At the DFT (PBEsol) level, a two-dimensional (2D) nanosheet of ordered PtS₀.₂₅Se₁.₇₅ (space group Pm) (2 monolayers) (remark: doubtful) shows an ionization potential of 4.77 eV.